Computed values

formula & space group & case & theory & remark & result \\
\hline
bare Ru(0001) & - & Si atom (in H3NSi3; bonded to H and N, and to 2 Ru of the surface; one of 2 alike) of reacted trisilylamine (split into H6NSi3 (on Ru) and 3 × H (on Ru)), coverage 0.99 per nm² & r2SCAN+rVV10 & other products may be lower & bond length Si-H 1.49 Å; bond length Si-N 1.80 Å; shortest bond length Si-Ru (to the surface) 2.35 Å; longest bond length Si-Ru (to the surface) 2.43 Å; height above the adsorbate-free surface's top heavy atom 1.9 Å \\
tetragonal CuAl₂ (copper dialuminide) & I4/mcm & substitutional-interstitial Ti-O pair (Ti on the Al site), θ phase structure, 96-site supercell, 2.05 Å apart, sharing no host neighbours, O beside 3 Al & r2SCAN meta-GGA & - & change in the relaxation volume on pairing 1.1 Å³; largest displacement of a host atom 0.24 Å; Bader charge of Ti 1.35 e; shortest Ti-Cu distance 2.60 Å; displacement of Ti off the lattice site 0.11 Å; Bader charge of O -1.74 e \\
the gas-phase dissociation TaCl2(OEt) → TaCl2 + OEt & - & - & ωB97M-V//ωB97X-D3(BJ) & not checked against measurements; spin-contaminated; a ground state's spin is unsure; a structure keeps a stray imaginary mode & bond dissociation energy at 0 K 5.15 eV \\
the aqueous equilibrium [Zr(OH)2(H2O)6]²⁺ + HF ⇌ [ZrF(OH)(H2O)6]²⁺ + H2O & - & - & DLPNO-CCSD(T)/CBS//B3LYP-D4 plus ωB97M-V/SMD solvation with no outer waters & not checked against measurements, and ωB97M-V/SMD's mean absolute error on binding constants is 8.1 log units & log10 of the equilibrium constant at 25 °C 10.0 \\